Formula & Symmetry & System & Functional & Result \\
\hline
Al3Au & Pm-3m & - & GGA-PBE & density of electronic states g(E) within roughly 0.4 eV on either side of the Fermi level 0.414 states/eV per atom \\
(110)-oriented AgInTe$_2$ chalcopyrite surface & - & 6.7 Å film & HSE06@PBE & VBM depth below vacuum 5.62 eV \\